Q: What does r²SCAN+D4 give for zirconium(III) iodide (ZrI3) [C2/m, no. 12]?
A: The ρ_calc is 5.08 g/cm3 and the energy relative to competing phases is 45 meV per atom.
In the lab, ZrI3 (hexagonal, P63/mcm) shows a density of 5.18 g/cm³.

Q: What does GGA-PBE give for LiB2O3F [P21, no. 4]?
A: The ΔH_f is -2.51 eV per atom.

Q: What does r²SCAN+U+rVV10 give for cesium manganese tungsten bromide (CsMnWBr6) [Pmma, no. 51]?
A: The maximum atomic magnetic moment μ_max is 4.53 μB and the net magnetization is 0.00 T.

Task: estimate the r²SCAN result for LiInSe2 [Pmc21] (no spin).
Answer: calculated smallest valence-to-conduction band separation at the same k-point 1.81 eV
In the lab, LiInSe2 (Pna21) shows a band gap of 2.85 eV.

Q: What does r²SCAN give for potassium hexaiodotellurate(IV) (K2TeI6) [Fm-3m, no. 225]?
A: The magnetic moment per atom is 0.00 μB per atom.

Task: estimate the r²SCAN result for ThNiBN [P4/nmm, no. 129].
Answer: calculated energy band gap 0.00 eV

Task: estimate the r²SCAN+rVV10 result for potassium barium gold antimonide (KBaAu3Sb2) [R-3m, no. 166].
Answer: K_0 29 GPa

Task: estimate the r²SCAN+U result for potassium manganese palladium fluoride (K2MnPdF6) [P4/mmm, no. 123].
Answer: maximum atomic magnetic moment μ_max 4.14 μB, net magnetization 0.00 T and E(lowest non-FM order) − E(FM) -147 meV per magnetic atom

Q: What does GGA-PBE give for the Hf-Pt-Cu compound Hf3Pt15Cu2 [P4mm, no. 99]?
A: The cell volume per atom is 15.8 Å³ per atom.

Q: What does HSE give for rubidium sodium vanadium oxide (Rb2NaVO4) [I-4, no. 82]?
A: The calculated energy band gap is 5.54 eV.

Task: estimate the r²SCAN result for vacancy-ordered double perovskite K2TiCl6 [Fm-3m].
Answer: ΔH_f -2.08 eV per atom
In the lab, it shows a formation enthalpy of -1747 kJ/mol.

Task: estimate the r²SCAN result for LiB6C [C2/m].
Answer: ΔH_f -0.14 eV per atom

Q: What does r²SCAN+rVV10 give for sodium nickel arsenide (NaNi2As2) [I4/mmm, no. 139]?
A: The magnetic moment per atom is 0.00 μB per atom.

Q: What does r²SCAN+rVV10 give for EuInBS4 [P-42c, no. 112] (remark: the magnetic order is undecided)?
A: The magnetic moment per atom is 0.00 μB per atom.

Q: What does r²SCAN+U give for lithium vanadium chloride (Li2VCl4) [Imma, no. 74]?
A: The ρ_calc is 2.44 g/cm3 and the energy relative to competing phases is 1 meV per atom.

Q: What does HSE give for LiCo2O4 [C2/c]?
A: The Heyd–Scuseria–Ernzerhof (HSE06) energy gap E_g is 2.57 eV.

Task: estimate the r²SCAN result for hafnium nickel silicide (HfNiSi) [Pnma, no. 62].
Answer: ρ_calc 10.18 g/cm3, energy relative to competing phases -44 meV per atom, atomisation energy per atom 6.14 eV per atom and density of states at the Fermi level 0.122 per eV per atom

Task: estimate the a test of r²SCAN+U's magnetic order (no splitting calculated) result for 4H-BaCrO3 [P63/mmc].
Answer: average altermagnetic splitting ⟨ΔE⟩ from HSE06 0.000 eV

Task: estimate the r²SCAN result for the La-Ga compound La3Ga [Pm-3m, no. 221].
Answer: ρ_calc 6.73 g/cm3, energy relative to competing phases 64 meV per atom, atomisation energy per atom 3.97 eV per atom and density of states at the Fermi level 1.44 per eV per atom

Task: estimate the r²SCAN+U result for iron chromium oxide (FeCrO2) [R-3m, no. 166].
Answer: ρ_calc 5.10 g/cm3 and density of states at the Fermi level 0.212 per eV per atom

Task: estimate the GGA-PBE result for Mn3GeN [Cmcm, no. 63].
Answer: cell volume per atom 11.7 Å³ per atom

Task: estimate the r²SCAN result for the Pd-Be-In compound Pd6BeIn2 [P-62m, no. 189].
Answer: cell volume per atom 15.4 Å³ per atom

Task: estimate the r²SCAN result for sodium chromium oxide (Na3Cr4O12) [R3, no. 146].
Answer: maximum atomic magnetic moment μ_max 2.28 μB, net magnetization 0.00 T and E(lowest non-FM order) − E(FM) -3 meV per magnetic atom

Q: What does r²SCAN+U+rVV10 give for manganous acid (MnO(OH)2) [Cc, no. 9]?
A: The maximum atomic magnetic moment μ_max is 2.45 μB, the net magnetization is 0.00 T and the E(lowest non-FM order) − E(FM) is -9 meV per magnetic atom.

Task: estimate the r²SCAN result for Na4Sr2O(PO4)2 [I4/m, no. 87].
Answer: cell volume per atom 13.1 Å³ per atom

Q: What does HSE give for KCd(CO3)F [P-6c2, no. 188]?
A: The ΔH_f is -1.84 eV per atom.

Q: What does r²SCAN give for the Li-Ba-Cd compound Li3BaCd [Cm, no. 8]?
A: The ρ_calc is 3.14 g/cm3, the atomisation energy per atom is 1.68 eV per atom and the density of states at the Fermi level is 0.52 per eV per atom.

Task: estimate the r²SCAN+rVV10 result for ordered WTe1.5S0.5 [R3m, no. 160].
Answer: magnetic moment per atom 0.00 μB per atom

Q: What does GGA-PBE give for LaTeCl [Pnma, no. 62]?
A: The ρ_calc is 5.81 g/cm3 and the atomisation energy per atom is 4.69 eV per atom.

Task: estimate the HSE result for potassium scandium indium sulfide (KSc2InS4) [P2/m, no. 10].
Answer: calculated energy band gap 1.39 eV

Task: estimate the r²SCAN result for the Mg-Au-Pb compound MgAu2Pb [P63/mmc, no. 194].
Answer: cell volume per atom 21.5 Å³ per atom

Q: What does GGA-PBE give for lead diiodate (Pb(IO3)2) [C2/c, no. 15]?
A: The cell volume per atom is 18.5 Å³ per atom.